Calculated properties

Within PET-MAD-S 1.6 (machine-learned potential), BaCF (space group C2/m) is found to have a G$_{VRH}$ of 20.09 GPa, a VRH Young's modulus of 52.90 GPa, a Poisson's ratio from the Hill-averaged bulk and shear moduli of 0.317, a longitudinal sound velocity v$_l$ (polycrystalline) of 4.157 km/s, an isotropic aggregate V$_S$ of 2.154 km/s and a Θ$_D$ (elastic) of 258.1 K.
Within PET-OMat-S (machine-learned potential), Cu3AlGa2Te6 (space group P31m) is found to have a G$_{VRH}$ of 18.46 GPa, a VRH Young's modulus of 48.76 GPa, a frequency of the highest optical mode at Γ in the computed cell of 323.3 cm-1, an energy of mixing ΔE$_{mix}$ (reference states: CuGaTe$_2$ and CuAlTe$_2$, both in space group P3m1) of -1.797 meV atom⁻¹, a Poisson's ratio from the Hill-averaged bulk and shear moduli of 0.321 and a longitudinal sound velocity v$_l$ (polycrystalline) of 3.574 km/s.
beryllium cadmium telluride (BeCd$_3$Te$_4$) (space group P$\bar{4}$3m) was studied in PET-MAD-S 1.6 (machine-learned potential), where its G$_{VRH}$ equals 17.65 GPa, its VRH Young's modulus equals 46.51 GPa, its elastic constant C$_{11}$ equals 57.79 GPa, its elastic constant C$_{12}$ equals 34.75 GPa, its elastic constant C$_{44}$ equals 23.50 GPa and its Poisson's ratio from the Hill-averaged bulk and shear moduli equals 0.317.
Within r²SCAN, GaAlP$_2$Te$_4$Se$_4$ (space group P1) is found to have a G$_{VRH}$ of 11.89 GPa, a VRH Young's modulus of 29.36 GPa, an energy of mixing ΔE$_{mix}$ (reference states: AlPTe$_2$Se$_2$ and GaPTe$_2$Se$_2$, both in space group P1) of -0.006 meV atom⁻¹, a Poisson's ratio from the Hill-averaged bulk and shear moduli of 0.234, a longitudinal sound velocity v$_l$ (polycrystalline) of 2.773 km/s and an isotropic aggregate V$_S$ of 1.633 km/s.
Within PET-OMat-S (machine-learned potential), the Co-Ni-Ag compound Co$_4$NiAg$_3$ (space group Cmmm) is found to have a G$_{VRH}$ of 41.52 GPa, a VRH Young's modulus of 113.2 GPa, a frequency of the highest optical mode at Γ in the computed cell of 242.3 cm-1, a Poisson's ratio from the Hill-averaged bulk and shear moduli of 0.364, a longitudinal sound velocity v$_l$ (polycrystalline) of 4.525 km/s and an isotropic aggregate V$_S$ of 2.093 km/s.
Within MACE-MPA-0 (machine-learned potential), barium strontium tin oxide (Ba$_2$SrSnO) (space group P4/mmm) is found to have a G$_{VRH}$ of 27.12 GPa, a VRH Young's modulus of 66.92 GPa, a frequency of the highest optical mode at Γ in the computed cell of 155.7 cm-1, a Poisson's ratio from the Hill-averaged bulk and shear moduli of 0.234, a longitudinal sound velocity v$_l$ (polycrystalline) of 3.864 km/s and an isotropic aggregate V$_S$ of 2.277 km/s.
SnBe$_2$SiSbAs$_3$ (space group P1) was studied in PBEsol, where its G$_{VRH}$ equals 44.32 GPa, its VRH Young's modulus equals 109.4 GPa, its frequency of the highest optical mode at Γ in the computed cell equals 550.1 cm-1, its energy of mixing ΔE$_{mix}$ (reference states: Be$_2$SnSiAs$_4$ and Be$_2$SnSiSb$_4$, both in space group I$\bar{4}$) equals 17.89 meV atom⁻¹, its Poisson's ratio from the Hill-averaged bulk and shear moduli equals 0.234 and its longitudinal sound velocity v$_l$ (polycrystalline) equals 5.103 km/s.
Hg$_3$Cd$_2$S$_3$Se$_2$ (space group Imm2) was studied in PET-MAD-S 1.6 (machine-learned potential), where its G$_{VRH}$ equals 13.42 GPa, its VRH Young's modulus equals 37.06 GPa, its Poisson's ratio from the Hill-averaged bulk and shear moduli equals 0.381, its longitudinal sound velocity v$_l$ (polycrystalline) equals 3.255 km/s, its isotropic aggregate V$_S$ equals 1.427 km/s and its Θ$_D$ (elastic) equals 159.4 K.
Within PET-MAD-S 1.6 (machine-learned potential), Ag$_2$B$_2$SSe$_3$ (space group C2) is found to have a G$_{VRH}$ of 25.43 GPa, a VRH Young's modulus of 68.39 GPa, a Poisson's ratio from the Hill-averaged bulk and shear moduli of 0.344, a longitudinal sound velocity v$_l$ (polycrystalline) of 4.317 km/s, an isotropic aggregate V$_S$ of 2.103 km/s and a Θ$_D$ (elastic) of 267.0 K.
chromium molybdenum boride (CrMo$_3$B$_4$) (space group Cm) was studied in PET-OMat-S (machine-learned potential), where its G$_{VRH}$ equals 173.9 GPa, its VRH Young's modulus equals 433.8 GPa, its frequency of the highest optical mode at Γ in the computed cell equals 713.6 cm-1, its energy of mixing ΔE$_{mix}$ (reference states: CrB and MoB, both in space group Cmcm) equals 24.01 meV atom⁻¹, its Poisson's ratio from the Hill-averaged bulk and shear moduli equals 0.247 and its longitudinal sound velocity v$_l$ (polycrystalline) equals 8.045 km/s.
Within SevenNet-0 (machine-learned potential), Al$_4$AsP$_3$ (space group Pm$\bar{3}$m) is found to have a G$_{VRH}$ of 57.93 GPa, a VRH Young's modulus of 148.3 GPa, a frequency of the highest optical mode at Γ in the computed cell of 278.2 cm-1, an energy of mixing ΔE$_{mix}$ (reference states: AlAs and AlP, both in space group Fm$\bar{3}$m) of 31.02 meV atom⁻¹, a Poisson's ratio from the Hill-averaged bulk and shear moduli of 0.280 and a longitudinal sound velocity v$_l$ (polycrystalline) of 7.489 km/s.
Pd2Ag5 (space group C2/c) was studied in EAM (force field), where its G$_{VRH}$ equals 35.49 GPa, its VRH Young's modulus equals 96.28 GPa, its Poisson's ratio from the Hill-averaged bulk and shear moduli equals 0.356, its longitudinal sound velocity v$_l$ (polycrystalline) equals 3.822 km/s, its isotropic aggregate V$_S$ equals 1.805 km/s and its Θ$_D$ (elastic) equals 238.1 K.